compound	space group	system	functional	mean atomic volume [Å^3/atom]
monoclinic C$_{14}$H$_{24}$Ge$_2$	C2/m	under 1 GPa	PET-MAD-S 1.6+D3(BJ) (machine-learned potential)	9.1
tetragonal GaAlSb$_2$	P$\bar{4}$m2	ordered, space group P$\bar{4}$m2, 22% unlike pairs	PET-OMAD-S+D3(BJ) (machine-learned potential)	27.8
palladium gold telluride (Pd2AuTe6)	No. 162	-	OFR2	24.6
orthorhombic MnCu$_5$	Cmmm	-	r²SCAN	12.0
monoclinic HfTi$_3$Se$_8$	C2/m	under 1 GPa	r²SCAN	22.3
orthorhombic Co$_5$Ga	Cmmm	ferromagnetic order	PBEsol	10.8
monoclinic FePt$_3$Pd$_3$	Cm	-	EAM (force field)	14.2
Ru5Rh3	Im-3m	-	PBEsol	13.8